Calculated properties

Crystal & Space group & Method & Formation energy [eV/atom] \\
\hline
Cu$_3$Tl$_2$O$_4$ & Cmmm, no. 65 & r2SCAN+rVV10 & -0.68 \\
AcSn2Br7 & P21 & r2SCAN+rVV10 & -1.40 \\
TiInLiO$_4$ & Imma, no. 74 & r2SCAN & -2.51 \\
TiCeO$_4$ & I4$_1$/amd, no. 141 & PBE & -3.19 \\